Simulation summary

Calculations on NaNbS2 (space group P-6m2) with r2SCAN+D3(BJ) yield a m_e* of 0.56 m0. With LAK, we obtain for BaGa₂O₇P₂ (space group R32, No. 155) (on the lattice of BaGa2B2O7) (remark: doubtful: a control may not isolate what it is meant to, or may not be quite as described) a directionally averaged hole effective mass (harmonic mean) of 1.750 m0. Calculations on fluorite-type Al₂Pt (+2% uniaxial strain along [111], other dimensions held) with MACE-MPA-0 (machine-learned potential) yield a strain-induced change in total energy of 3.680 meV atom⁻¹ and a uniaxial normal stress (compression negative) of 3.312 GPa. With HSEsol, we obtain for I₆RbTa (space group R3̄m, No. 166) a computed VBM–CBM gap of 1.79 eV. With HSE, we obtain for Cd3BeSe4 (space group R3m) a C13 of 38.54 GPa, a C33 of 108.6 GPa, a C44 of 16.32 GPa, a Poisson's ratio (Voigt–Reuss–Hill average) of 0.357, a v_L (polycrystal) of 3.793 km s⁻¹ and a v_t (polycrystal) of 1.790 km s⁻¹. With GW (G0W0@PBE), we obtain for Al₅As₂GaP₄ (space group Cm, No. 8) (+2% biaxial strain in the (001) plane) a computed VBM–CBM gap of 2.16 eV. With GGA-PBEsol, we obtain for Al₃CuRu₂ (space group P4/mmm, No. 123) a formation energy from the elements of -0.57 eV atom⁻¹. With PET-OMat-S (machine-learned potential), we obtain for PdRu₃Sc₄ (space group Cmmm, No. 65) a min. optical phonon freq. at Γ (imag. as negative) of 117.6 cm^-1.